r2SCAN gives an In atom (bonded to 6 O; 2.95 Å from the defect) at interstitial H (charge -1; as a hydroxyl; nearest metals Ga at 2.5 Å, Ga at 2.7 Å, In at 2.8 Å, In at 3.0 Å and Ga at 3.2 Å) in amorphous mixed oxide of indium, gallium and zinc in the atomic proportions 2:3:1 (remark: such values missed their lab check, which had only other elements; a learned potential made the glass; it may ionize in a larger cell; metals trap two of the electrons, and in HSE06 such forms are almost never as stable as charge +1; the sign means little, as η is near 1) a quadrupole coupling C_Q of ¹¹⁵In of -214 MHz and a field-gradient asymmetry η of 0.93.
r2SCAN predicts that F at the fcc Rh Σ5 (310)[001] symmetric tilt GB (on a Rh site at a distance of 0.2 Å from the grain boundary plane, 1 solute atom per 0.91 nm² of boundary) (remark: this method missed its lab check) has a segregation energy from a substitutional site in bulk Rh (negative if bound) of -1.35 eV.